| Crystal | Symmetry | System | Method | Result |
|---|---|---|---|---|
| tetragonal ZrPd6Bi | P4/mmm, tetragonal | neutral Pd-on-Bi antisite defect (Pd_Bi), 32-atom simulation cell | HISS | average DOS within approximately ±0.4 eV of the Fermi level 0.255 states/eV per atom |
| monoclinic Cd3AlGa2As3Se3 | Cm, monoclinic | - | r²SCAN | average nearest-neighbor distance around Al (CN = 4) 2.470 Å; average nearest-neighbor distance around Ga (CN = 4) 2.481 Å |
| Sc6Zn5Si | Cmmm | (010) surface, 21.0 Å film | PBEsol | specific surface energy 1.49 J/m2 |
| 1T-tantalum carbosulfide | - | two-dimensional crystal, number of layers: 3 | r2SCAN+D3(BJ) | average DOS within approximately ±0.2 eV of the Fermi level 0.263 states/eV per atom |
| AlB2P2As | - | thin (100)-oriented layer, approximately 9 Å thick, indexed in the ordered unit cell, with Sb on the outermost As sites | LDA | WF 4.95 eV |
| tetragonal BaCa3Ag4Se2Te2F4 | I4mm, tetragonal | - | SevenNet-l3i5 (machine-learned potential) | VRH shear modulus G 19.08 GPa; Young's modulus (Voigt–Reuss–Hill average) 50.65 GPa; largest normal-mode wavenumber at the simulation cell's Brillouin-zone center 313.5 cm^-1; energy relative to the composition-weighted average of Ba2Ag2SeTeF2 and Ca2Ag2SeTeF2 in their P4mm forms 11.56 meV/atom; ν_VRH 0.327; v_L (polycrystal) 3.608 km/s |
| monoclinic Cs2Cu2Cd2Se3S | Cm, monoclinic | - | PBEsol | mean electronic dielectric constant ε_∞ 5.611; n_∞ (orientational average) 2.369 |
| VHf3NbC5 | Imm2 | (010) surface, 9.0 Å film | r²SCAN | WF 3.77 eV |